DFT results

zinc-blende Ge0.5Si0.5 [F-43m, No. 216], silicon-site bismuth (Bi_Si), ordered approximant, net defect charge +1 e, 1×10²⁶ defects/m³, e-ph scattering omitted | HSE06 (partly with r2SCAN force constants) + T-matrix and Boltzmann transport (remark: the same calculation in r2SCAN missed its lab check on dopants that give free carriers; from a small supercell, whose images affect the defect strongly; the real, disordered material conducts heat much less well) | lattice contribution to the thermal conductivity at 200 K: 53.4 W/m-K | lattice contribution to the thermal conductivity at 400 K: 34.4 W/m-K | lattice contribution to the thermal conductivity at 600 K: 26.7 W/m-K
elementary step BHCl* + * → BH* + Cl* on W(110) | RPBE//rev-vdW-DF2 (remark: not checked against measurements) | surface reaction energy ΔE, each adsorbate in its own cell: -0.65 eV